First-principles data

V3BiO9 (space group C222_1, #20) was studied in r2SCAN meta-GGA (remark: has imaginary modes), where its clamped-ion dielectric permittivity ε(∞) equals 4.41, its index of refraction equals 2.10, its birefringence equals 0.094, its optical reflectivity at photon energies below Eg equals 0.126, its electronic dipole polarizability equals 25.3 Å³ per formula unit and its maximum polar LO phonon wavenumber equals 1040 cm⁻¹.